DFT-PBEsol run on Mo4N3 (space group Imm2) finished: ρ = 9.48 g/cm^3, decomposition energy (negative if stable) = -13 meV/atom, D(EF) = 0.43 per eV per atom
DFT (r2SCAN) run on CaYZn10 (space group Pmmm) finished: ρ = 6.46 g/cm^3, decomposition energy (negative if stable) = -5 meV/atom, cohesive energy Ec = 2.05 eV atom⁻¹, D(EF) = 0.30 per eV per atom